Simulation summary

| formula | case | theory | remark | activation energy of the reaction from the adsorbed state, from the local Arrhenius slope at 250 °C [eV] | log10(k/s⁻¹) from the adsorbed state at 250 °C | log10 of the rate constant of the reverse reaction in s⁻¹ at 250 °C | lg of the reactive collision probability at the surface at 250 °C |
|---|---|---|---|---|---|---|---|
| methylated a-SiO₂ slab modeling SiOCH, bearing 2.8 Si-CH₃ groups and 1.4 OH groups per nm² | reaction O-H* + hexyne → O-(hexyne·H)* (hexyne = 3-hexyne), cell footprint 1.45 nm², gas pressure set to 10 Pa | transition-state theory on ωB97M-V//r2SCAN+rVV10 | r2SCAN+rVV10 missed its lab check on sticking probabilities; one patch of a glass that a learned potential made; the slab may have a lower form | 2.07 | -8.4 | -13.9 | -18.5 |